DFT results

Pt4Se3S5, sheet by SevenNet-l3i5 (machine-learned potential) (remark: doubtful: the cell and its end members may not have kept one structure) -> energy of mixing from PtS2 and PtSe2 as such sheets 4.521 meV/atom
fluorite SrF2 [Fm-3m], (110) surface, 6.0 Å film by HSE06@PBE -> calculated band gap 7.24 eV
(010) monoclinic TiLi2O3 surface [C2/c, no. 15], film thickness 4.3 Å by GGA-PBEsol -> mean distance to the nearest neighbour 1.903 Å, distance between the film's outermost nuclei 3.667 Å, shortest distance between two atoms 1.765 Å
SiSn [P3m1], (11-20) surface, 8.5 Å film, hydrogen-capped by GGA-PBE -> electron affinity 3.32 eV